{"compound": "NiKBr3", "space_group": "Pnma", "method": "r2SCAN+U+rVV10", "density-of-states mass of conduction electrons [mₑ]": 13, "conduction band effective density of states N_c at room temperature [cm^-3]": 1.2e+21, "energy separation to the next conduction band of the same spin [eV]": 0.00, "hole effective mass [mₑ]": 2.1, "m_h* (DOS) [mₑ]": 4.2, "hole effective density of states (Nv) at room temperature [cm^-3]": 2.2e+20}
{"compound": "Cr3(PO4)2 (chromium(II) orthophosphate)", "space_group": "P2_1/c", "method": "DFT-HSE06", "magnitude of the largest Cr magnetic moment within atomic spheres [Bohr magnetons]": 3.17}
{"compound": "Eu3BeO5", "space_group": "Pnma", "method": "DFT-r2SCAN", "mean Bader atomic volume of europium [Å^3]": 14.9, "mean Bader atomic volume of beryllium [Å^3]": 1.3, "mean Bader atomic volume of oxygen [Å^3]": 12.7}
{"compound": "PdBa", "space_group": "Pnma", "method": "DFT-r2SCAN", "(ρλ)_max (worst transport axis) [×10⁻¹⁶ Ω m²]": 162}
{"compound": "Rh5NbSc2B2", "space_group": "P4/mbm", "method": "DFT-r2SCAN", "g(E_F) [per eV per atom]": 0.35}
{"compound": "ordered SrIn1.5Ga0.5", "space_group": "Cm", "method": "DFT-r2SCAN", "average volume per atom [Å3/atom]": 28.3}
{"compound": "OsYRb2O6", "space_group": "Fm-3m", "method": "DFT-r2SCAN", "real part of the dielectric function at 633 nm": 6.0, "imaginary relative permittivity (2nk) at 633 nm": 0.36}
{"compound": "AlTe (aluminium monotelluride)", "space_group": "R-3m", "method": "DFT-HSE06", "calculated direct gap E_g^dir [eV]": 2.24, "calculated band gap with SOC [eV]": 1.50, "calculated spin-orbit-corrected direct band-gap energy [eV]": 2.17}
{"compound": "C16H13NO", "space_group": "P-1", "method": "r2SCAN+rVV10", "calculated direct gap E_g^dir [eV]": 2.01}
{"compound": "Al9Ca2Sr", "space_group": "R-3m", "method": "DFT-r2SCAN", "(ρλ)_max (worst transport axis) [×10⁻¹⁶ Ω m²]": 16.9}
{"compound": "BiTaP4O14", "space_group": "P2_1/c", "method": "DFT-r2SCAN", "Bi-site V_zz [×10²¹ V/m²]": 19.0, "Bi-site field-gradient asymmetry parameter": 0.58, "unsigned quadrupole coupling constant (QCC) of Bi [MHz]": 194, "max. NQR freq. (Bi) [MHz]": 31.4, "Ta-site V_zz [×10²¹ V/m²]": -17.5, "Ta-site field-gradient asymmetry parameter": 0.11}
{"compound": "Zn4Ni4La3", "space_group": "Immm", "method": "DFT-r2SCAN", "real part of the dielectric function at 633 nm": -7.1, "imaginary relative permittivity (2nk) at 633 nm": 22}